Simulation summary

compound  case  functional  remark  result
amorphous InGaZnO4 with 6.9 OH per nm²  surface Zn atom (bonded to 3 O, and to O of the adsorbate; 1.1 Å below the adsorbate-free surface's top heavy atom) beside the adsorbed product of the step O-ZnEt* + H2O → O-Zn(OH)* + C2H6 (earlier: ZnEt2 binds at O-H and loses Et as C2H6), coverage 0.86 per nm²  PBEsol ΔSCF on r2SCAN+rVV10 geometries  its lab check passed, but had no case like this; one small patch, and a learned potential made the glass; the surface is metastable, as it has a lower form; its calibration, in a metal, may not carry over; the product may have lower forms  Zn 2p3/2 core-level binding energy (CLBE, from the surface's pre-adsorption vacuum level, aligned to one measured peak) 1026.11 eV
hydroxylated wurtzite ZnO(10-10), with 3.0 terminal OH, 3.0 bridging OH and 3.0 H2O per nm²  surface Zn atom (bonded to 4 O; 2.6 Å below the surface's top heavy atom; one of 8 alike)  PBEsol ΔSCF on r2SCAN+rVV10 geometries  its calibration, in a metal, may not carry over  Zn 2p3/2 binding energy (referenced to the vacuum level, calibrated to one measured line) 1025.79 eV